Calculated properties

compound  space group  case  method  remark  result
the aqueous equilibrium [Ru(H2O)6]²⁺ + SO4²⁻ ⇌ [Ru(SO4)(H2O)5] + H2O  -  ligand, in any protonation state: sulfate  ωB97M-V/C-PCM//B3LYP-D4 with no outer waters  the same calculation in ωB97M-V/SMD missed its lab check; a structure keeps a stray imaginary mode  log K for binding at 25 °C 17.7
C-doped m-HfO2 (P21/c), 3.12 cat% C  -  stress-free, one quasi-random Hf31CO64 cell  r²SCAN+rVV10  -  density ρ 9.922 g/cm^3; effective phonon frequency of the polar modes 353 cm-1
Si-substituted Pca2₁ Hf0.5Zr0.5O2, 6.25% of cation sites  -  (001) film at -3% biaxial strain, one quasi-random Hf15Zr15Si2O64 cell, uniform polarization reversal with oxygen crossing the cation planes, through Pbcm  HSE06 on r²SCAN+rVV10 geometries  not checked against measurements  ferroelectric switching barrier 159.9 meV per formula unit
gaseous ZrCp(NMe2)2  -  name: (cyclopentadienyl)bis(dimethylamido)zirconium  ωB97M-V//ωB97X-D3(BJ)  -  E(cation, optimized) − E(cation, neutral geometry) -0.21 eV
amorphous oxide with a metal composition of In:Ga:Zn = 2:2:1  -  Ga atom (neighbours O at 1.85, 1.87, 1.87 and 1.88 Å; nearest metal In at 3.17 Å; 3.57 Å from the defect) at interstitial H (charge +1; as a hydroxyl; nearest metals Ga at 2.3 Å, Ga at 2.3 Å, Zn at 2.4 Å, Zn at 2.5 Å and In at 2.6 Å)  r²SCAN  such values missed their lab check; a learned potential made the glass; includes a lasting rearrangement of the glass  ⁷¹Ga C_Q -13.4 MHz; η (EFG) 0.64
HCl_ads → Cl_ads + H_ads on Mo3Si(110), Si-terminated  -  -  RPBE//rev-vdW-DF2  the saddle is mainly another motion than the bond's breaking  transition-state energy referenced to the vapour-phase reactant 0.13 eV
3C-CSi  F-43m, cubic  Ni_C center, neutral, 1e20 defects/cm³  PBEsol (partly with r²SCAN force constants) + T-matrix and Boltzmann transport  the same calculation in r2SCAN missed its lab check; from a small supercell, whose images affect the defect strongly; the force constants are rough  mean phonon-defect scattering rate at 2 THz (mass perturbation only) 0.23 ns⁻¹; mean phonon-defect scattering rate at 3 THz (mass perturbation only) 1.5 ns⁻¹; mean phonon-defect scattering rate at 4 THz (mass perturbation only) 6.8 ns⁻¹; mean phonon-defect scattering rate at 6 THz (mass perturbation only) 100 ns⁻¹; mean phonon-defect scattering rate at 8 THz (mass perturbation only) 95 ns⁻¹; mean phonon-defect scattering rate at 12 THz (mass perturbation only) 52 ns⁻¹
a-InGaZnO4 (low density, 5.53 g/cc)  -  O atom (of a hydroxyl; neighbours Ga at 1.98 Å (which has 5 O), Zn at 2.04 Å (5 O), Ga at 2.26 Å (5 O); H at 0.967 Å; 0.97 Å from the defect) at interstitial H (charge +1; as a hydroxyl; nearest metals Zn at 2.4 Å, Ga at 2.6 Å, Ga at 2.6 Å, In at 3.1 Å and Zn at 3.2 Å)  HSE06 ΔSCF on r²SCAN geometries  a learned potential made the glass; without the cell's charged background, about 0.2 eV higher per unit of positive charge  O 1s core-level binding energy shift relative to the O average in the defect-free film 1.81 eV
cristobalite-like GeSe2  I-42d, tetragonal  B_i center  r²SCAN+rVV10 with HSE06 band edges  a lower state may be missing; such peaks were too low in GaN  Eem (radiative h⁺ capture, initial charge -1) 0.96 eV
Si(100)-(2×1), with one H on each dimer atom, carrying the product of Mo(CO)6 → Mo(CO)5* + CO  -  reaction Mo(CO)5* + H2 → Mo(CO)4(H2)* + CO, 1.18 nm² cell, gas at 10 Pa  transition-state theory on ωB97M-V//r²SCAN+rVV10  not checked against measurements; a lower path may exist; the ligand could probably leave far faster unaided  log₁₀ of the net reaction rate per surface site (s⁻¹) at 150 °C, side reactions ignored -11.2; log₁₀ of the net reaction rate per surface site (s⁻¹) at 250 °C, side reactions ignored -8.1; log₁₀ of the net reaction rate per surface site (s⁻¹) at 350 °C, side reactions ignored -5.9; log₁₀ of the net reaction rate per surface site (s⁻¹) at 450 °C, side reactions ignored -4.4
amorphous oxide with a metal composition of In:Ga:Zn = 5:1:3  -  O atom (neighbours Ga at 1.82 Å (which has 4 O), Ga at 1.87 Å (3 O), Zn at 2.04 Å (5 O); 3.13 Å from the defect) at an O vacancy (charge 0; the missing O was bonded to 1 Ga and 2 Zn; nearest metals Ga at 1.6 Å, Zn at 1.7 Å, Zn at 1.8 Å, In at 3.0 Å and Ga at 3.4 Å), 1 eV broadening, energy scale calibrated to ZnO's measured peak  r²SCAN with half a core hole  such values missed their lab check; a learned potential made the glass  photon energy at which the O K-edge absorption cross section first reaches 0.25 Mb 531.15 eV; O K-edge XAS intensity-weighted average energy (IWAE, 528–548 eV) 539.18 eV; O K-edge XAS peak position (1st of 3 peaks) 531.7 eV; hν at the 2nd of 3 O K-edge absorption maxima 537.2 eV; energy of the 3rd of 3 peaks in the O K-edge XAS spectrum 540.7 eV
In_Si in NbSi2(10-12) (Si termination, depth 0.4 Å)  -  -  RPBE on rescaled rev-vdW-DF2 geometries  the same calculation in rev-vdW-DF2 missed its lab check on pure metals  substitution energy E_sub with InH3 gas minus 3/2 H2 as the In reservoir and solid Si as the Si reservoir -1.42 eV; energy change on moving the impurity to this site from an equivalent site 4.1 Å below the surface -1.73 eV
a-HfO2 with 6.7 F/nm²  -  MoF6 adsorbed, 1.19 nm² cell  r²SCAN+rVV10  includes a rearrangement of the surface; one patch of a glass that a learned potential made; the slab has a lower form  minimum Mo(molecule)–O(surface) distance 1.77 Å; minimum F(molecule)–Hf(surface) distance 2.10 Å; max. Δd/d0 of the molecule's Mo-F bonds on adsorption 15 %; Bader charge of the adsorbate -0.61 e
zirconium-doped R3m InGaZnO4 with a dopant concentration of 1.4×10²¹ cm⁻³ (11.1% of the indium sites)  -  crystal with Ga and Zn in separate layers, periodic array of neutral dopants, at the undoped r2SCAN lattice, no spin-orbit coupling  TASK on r²SCAN geometries  the same calculation in HSE06 missed its lab check  calculated shift in band-gap energy when the undoped host is given as many electrons, balanced by a uniform positive background charge -0.034 eV; absorption-edge blueshift for the pristine host with as many added electrons and a uniform compensating background 1.243 eV; Drude effective mass of the pure host with as many conduction electrons on a homogeneous positive background 0.473 m₀; unscreened ħω_p (undoped host, same electron count, jellium background) 1.99 eV
the product complex of the gas-phase ligand exchange MoO2Br2 + Al(CH3)3 → MoO2(CH3)Br + Al(CH3)2Br  -  singlet  ωB97X-D3(BJ)  -  separation of the aluminum and bromine atoms between which the reaction forms a bond 2.43 Å; Mayer bond order (MBO) of the Al–Br bond created during the reaction 0.58
diamond (111) (H-terminated apart from the reacting site)  -  reaction C2H4(g) → C2H4* (addition to dangling bonds; one C atom bonds to the bare site) at a bare C atom, a neighbouring C bears H, 0.88 nm² cell  r²SCAN+rVV10  -  ZPE contribution to the surface reaction barrier Ea, referenced to the adsorbed reactant -0.01 eV; zero-point vibrational energy (ZPVE) correction to the TS energy, relative to the separated reactants 0.02 eV; ΔE_ZPE of adsorption, prior to reaction 0.03 eV; zero-point correction to ΔE_rxn, from the separated reactants to the product 0.08 eV
gaseous AlMe2Cl(NH3)  -  -  PBE0-D3(BJ)  -  distance from the central Al to the ligand C atom 1.960 Å; distance from the central Al to the ligand Cl atom 2.167 Å; distance from the central Al to the ligand N atom 2.049 Å; partial charge on the central Al from IAO population analysis 1.07 e; Bader charge of the central Al atom 2.37 e
Cu  Fm-3m, cubic  in tension along [210], other stresses relaxed  r²SCAN  -  transverse strain along [001] at 10% tensile strain -10.3 %
wurtzite BeO  P6_3mc, hexagonal  nearest-neighbor V_Be–V_O pair, in its lowest form at each charge  r²SCAN  not checked against measurements  minimum principal component of the elastic dipole tensor for q = 0 (positive = expansive) 4.2 eV; middle principal value of the elastic dipole tensor Pij at q = 0 (positive = expands the crystal) 7.6 eV; largest principal value of the elastic dipole tensor in charge state 0 (positive for lattice expansion) 8.8 eV
amorphous In-Ga-Zn oxide (In:Ga:Zn = 1:1:2)  -  O vacancy holding one H (charge +1)  r²SCAN  not checked against measurements; a learned potential made the glass; without the cell's charged background, about 0.2 eV higher per unit of positive charge; with the core hole its sign may differ; some sites include a lasting rearrangement of the glass  site-averaged initial-state chemical shift of the O 1s binding energy (mean for neighbouring O atoms up to 4 Å from the defect, relative to their own defect-free values, 17 defect sites) 0.13 eV; lowest of 17 per-site averages of the initial-state O 1s XPS binding energy shift for oxygen within 4 Å of the defect, with respect to the same atoms in its absence -0.03 eV; initial-state O 1s ⟨EB(with defect) − EB(without defect)⟩ over the same O atoms within 4 Å of the defect (maximum of 17 sites) 0.29 eV
gas-phase dissociation Ir(MeCp)(C4H6)⁺ → Ir(MeCp)⁺ + 1,3-C4H6  -  ligand: butadiene  ωB97M-V//ωB97X-D3(BJ)  not checked against measurements  dissociation energy (T = 0 K) 4.17 eV
gas-phase reaction RuCp(allyl)(CO) → RuCp(CO) + allyl  -  -  a collision-limit estimate on ωB97M(2)//PBE0-D3(BJ)  not checked against measurements; far from the other functionals  log10 of the upper limit to the high-pressure-limit rate constant (s⁻¹) at 200 °C -22.4; log10 of the upper limit to the high-pressure-limit rate constant (s⁻¹) at 300 °C -14.9; log10 of the upper limit to the high-pressure-limit rate constant (s⁻¹) at 400 °C -9.7
fluorinated alpha-Al2O3(0001), 15.3 F/nm²  -  ligand transfer F* + SiHCl(CH3)2 → H* + SiFCl(CH3)2, which hands H to a top Al atom (originally bonded to 3 O and 3 F), 1.37 nm² cell  HSE06-D3(BJ)//r²SCAN+rVV10  not checked against measurements  reactant adsorption energy before reaction (negative means binding) -0.38 eV; ΔE_rxn (separated reactants → separated products) 0.65 eV; reaction energy from the separated reactants to the adsorbed products, before desorption 0.22 eV; ΔE_des of the gaseous product 0.43 eV
hydrogenated amorphous silicon, with 10% H (modelled as H12Si108)  -  one HCl molecule, at one cell's lowest site, centred 2.38 Å from the nearest atom of the undisturbed glass, closest contact H to Si 2.23 Å, at rest  r²SCAN+rVV10  a learned potential made the glass; for the intact gas, which may also react with the glass  QTAIM charge of the molecule -0.15 e; internuclear distance of the molecule's bond 1.346 Å; maximum atomic displacement of the glass 0.21 Å; glass strain energy 0.10 eV
gaseous Si(nPr)  -  name: propylsilicon  ωB97M-V//ωB97X-D3(BJ)  not checked against measurements  vertical IE 6.75 eV; adiabatic ionisation energy 6.44 eV; E(neutral) − E(anion) with both at the neutral equilibrium geometry 0.67 eV; vertical photodetachment energy of the anion 0.82 eV
amorphous Ga-Zn oxide (Ga:Zn = 1:2)  -  Zn atom (neighbours O at 1.88, 1.91 and 1.92 Å; nearest metal Zn at 2.79 Å; 2.1 Å from the defect) at an O vacancy (charge +1; the missing O was bonded to 1 Ga and 3 Zn; nearest metals Zn at 2.0 Å, Zn at 2.1 Å, Zn at 2.3 Å, Zn at 3.0 Å and Ga at 3.0 Å)  HSE06 on r²SCAN geometries  not checked against measurements; a learned potential made the glass; the isotropic part lacks core polarization; this form is never the stable one in HSE06  zinc-67 isotropic hyperfine constant 54.6 MHz; ⁶⁷Zn hyperfine coupling Axx (smallest-magnitude principal value) 44.6 MHz; principal ⁶⁷Zn HFCC (middle in magnitude) 49.9 MHz; ⁶⁷Zn HFC tensor principal value of greatest magnitude 69.3 MHz
CuAu-ordered GaAlAs2  P-4m2  Ge on Ga's site, an ordered alloy  HSE  -  shortest Ge–As bond length, q = +1 2.45 Å; Ge off-site displacement, q = +1 0.00 Å
a free-standing (010) film of 4 cation layers cut from polar orthorhombic (Pca21) ZrO2  -  polar axis c, bare  one-shot HSE06 on r²SCAN+rVV10 orbitals and geometries  not checked against measurements; the k-mesh can miss a band edge  ionization energy averaged over both surfaces 8.14 eV; average electron affinity (EA) of the top and bottom surfaces 2.87 eV; calculated band gap (counting any surface states) 5.26 eV
Co-for-Si substitution at the CoSi2(111)/3C-SiC(111) coincidence-lattice interface with Si/Si terminations  -  one antisite atom per 1.10 nm², matched at 9:13 surface cells, rotated by 13.9°, SiC strained by 1.5% and 1.5%  GGA-PBEsol  the same calculation in r2SCAN missed its lab check; an idealized interface, with no sites tried inside the SiC  Rice–Wang ΔW per antisite atom segregated to the CoSi2 fracture surface (negative if embrittling) -1.13 eV
*RhCl(CO)2 + *AlH2 → *Rh(CO)2 + *AlH2Cl on the mixed Al/Rh-terminated RhAl(110) surface  -  -  harmonic transition-state theory on rev-vdW-DF2  this method missed its lab check on barriers; the saddle is only one stage's, and another may be higher; DFT didn't follow the whole path; the saddle is mainly another motion than the bond's breaking  log10 of the forward rate constant in site⁻¹ s⁻¹ at 200 °C and unit coverages 9.0; log10 of the forward rate constant in site⁻¹ s⁻¹ at 300 °C and unit coverages 9.8; log10 of the forward rate constant in site⁻¹ s⁻¹ at 400 °C and unit coverages 10.3; log10 of the backward rate constant in site⁻¹ s⁻¹ at 300 °C and unit coverages -2.6
Si28B6P4O75 model of BPSG with three B and two P for every 14 Si  -  reaction B-O + HCl → B-Cl + H-O of one molecule with one B-O bond, at one 1.35 Å bond picked as typical, with the attacked B bonded to 3 O, and the leaving O to 1 B and 1 Si at an angle of 142° to the bond  rev-vdW-DF2 on r²SCAN+rVV10 geometries  barely checked against measurements; the glass is a bond-switching model; probably about 0.2 eV too low, to judge by coupled cluster on molecules; the highest of 2 saddles  ETS (vs. free gas + empty glass) 1.42 eV; activation energy relative to the molecule's lowest-energy state next to the bond 1.53 eV
oxygen vacancy (V_O) close to the interface between amorphous Al2O3 and amorphous InGaZnO4  -  5.1 Å into the amorphous InGaZnO4 from interface 2, at a site bonded to 2 In + 2 Zn  HSE  one site in one model; a metastable level; the glass itself may hold the carrier; not converged with the cell's size; this method missed its lab check  (+1/0) charge transition level above the VBM of amorphous InGaZnO4 2.02 eV; separation between the amorphous InGaZnO4 conduction-band edge and the +1/0 trap level, EC − Et 0.60 eV; (+1/0) charge transition level above the VBM of amorphous Al2O3 1.94 eV; separation between the amorphous Al2O3 conduction-band edge and the +1/0 trap level, EC − Et 3.50 eV